Computed values

Calculations on P substituting for N (next to 2 Nb and 4 Ti) in Ti3Nb2C2N3 (I4/mmm) (1 in 15) with HSE06 hybrid DFT yield a density of electronic states g(E) within roughly 0.4 eV on either side of the Fermi level of 0.294 states/eV per atom.